With r²SCAN+rVV10, we obtain for BiXeI3 (R3m) a ΔH_f of -0.32 eV atom⁻¹. With vdW-DF3-opt2, we obtain for Y2IrBr2 (P63/mmc) a ΔH_f of -1.31 eV atom⁻¹. Calculations on LuTaN2 (P63/mmc) with r²SCAN yield a ΔH_f of -1.73 eV atom⁻¹. With r²SCAN, we obtain for lanthanum tantalum oxynitride (Cc, #9) a ΔH_f of -2.25 eV atom⁻¹. With r²SCAN, we obtain for disilicon trioxide (R-3c, #167) a ΔH_f of -2.59 eV atom⁻¹. With r²SCAN, we obtain for LiYbSb (Pnma, #62) a ΔH_f of -1.06 eV atom⁻¹. Calculations on SrSn2As2 (R-3m, #166) with HSE yield a ΔH_f of -0.58 eV atom⁻¹. With HSE, we obtain for ZnThTeO6 (P312, #149) a ΔH_f of -2.12 eV atom⁻¹. With r²SCAN+rVV10, we obtain for germanous chloride (R-3, #148) a ΔH_f of -0.90 eV atom⁻¹. Calculations on Hg2SnF6 (P-1, #2) with GGA-PBEsol yield a ΔH_f of -1.91 eV atom⁻¹. With r²SCAN+rVV10, we obtain for cesium hexaiodohafnate (Fm-3m, #225) a ΔH_f of -1.46 eV atom⁻¹. Calculations on Hg5As2I4 (Cc, #9) with r²SCAN+rVV10 yield a ΔH_f of -0.22 eV atom⁻¹. Calculations on ScHfSb (P4/nmm) with r²SCAN yield a ΔH_f of -0.76 eV atom⁻¹. With r²SCAN, we obtain for ferroelectric caesium dihydrogen phosphate a ΔH_f of -1.96 eV atom⁻¹. Measurements on CsH2PO4 (P21/m) find a formation enthalpy of -374 kcal/mol (298 K). With r²SCAN, we obtain for Na3SeF (Pm-3m, #221) a ΔH_f of -1.92 eV atom⁻¹. With r²SCAN+rVV10, we obtain for scheelite-type silver(I) periodate a ΔH_f of -0.18 eV atom⁻¹. Calculations on CaMg3CdB (P-3m1) with r²SCAN yield a ΔH_f of -0.07 eV atom⁻¹. With r²SCAN+rVV10, we obtain for PtSi3P2 (P1, #1) a ΔH_f of -0.46 eV atom⁻¹. With r²SCAN, we obtain for LaAl2Si2 (P-3m1) a ΔH_f of -0.46 eV atom⁻¹. With r²SCAN+rVV10, we obtain for Sb2O2(CO3) (Cc, #9) a ΔH_f of -1.38 eV atom⁻¹. With r²SCAN, we obtain for LaTiGe3 (P6_3/mmc, #194) a ΔH_f of -0.78 eV atom⁻¹. With r²SCAN, we obtain for CsGaO2 (I-42d, #122) a ΔH_f of -1.97 eV atom⁻¹. With DFT-LDA, we obtain for LiSrSb (F-43m, #216) a ΔH_f of -0.84 eV atom⁻¹. Calculations on ZnWN2 (P6_3/mmc, #194) with r²SCAN+rVV10 yield a ΔH_f of -0.48 eV atom⁻¹.